Calculated properties

Formula & Symmetry & Case & Theory & Result \\
\hline
Li4VO4 & I-4 & - & LDA & volume 11.9 A^3/atom \\
Zr2FeBiTe2 & P-4m2 & +1.5% biaxial strain in the (001) plane & PBEsol & magnetic moment per atom 0.35 μB/atom \\